amorphous SiO2/largely crystalline HfO2 with a layer of Zr oxide at 10.9×10¹⁴ cations/cm² by r2SCAN with HSE06's opening (remark: a learned potential made the glass; this method failed its lab check) -> calculated electronic band gap of the slab model 5.024 eV
ZrIr3 (100)/SrSnO3 (010) interface by r2SCAN+rVV10 -> shortest interfacial contact distance 2.08 Å, interface dipole 0.56 eV